First-principles data

CoSbF5 (C2/c)
functional: r2SCAN+U
magnetization M: 0.0 μ_B/atom

Ni2Rh6Ga (No. 15)
functional: DFT-r2SCAN
magnetization M: 0.5 μ_B/atom

TiV3Se8 (No. 166)
functional: r2SCAN+rVV10
magnetization M: 0.3 μ_B/atom

VOF2 (C2)
functional: r2SCAN+U
magnetization M: 0.1 μ_B/atom